| formula | symmetry | system | theory | result |
|---|---|---|---|---|
| ScGaN2 | R3m | - | r2SCAN | lowest optical phonon at the zone centre (negative if imaginary) 77.29 cm⁻¹; mean electronic relative permittivity 6.071; long-wavelength refractive index (mean over directions) 2.464; birefringence (extraordinary less ordinary index) -0.072 |
| TiVMoPt | F4̄3m | - | r2SCAN | density 10.98 g/cm³; mean distance to the nearest neighbour 2.675 Å; lattice constant a 6.178 Å; mean distance from the Pt site to its 8 nearest neighbours 2.675 Å |
| HHgCl3 | P-1 | - | r2SCAN+D4 | lowest optical phonon at the zone centre (negative if imaginary) 19.21 cm⁻¹; mean electronic relative permittivity 2.951; long-wavelength refractive index (mean over directions) 1.718 |
| ScZr₃ | P6̄m2 | on the lattice of YZr3 | r2SCAN | mean distance to the nearest neighbour 3.244 Å; mean distance from the Sc site to its 12 nearest neighbours 3.322 Å |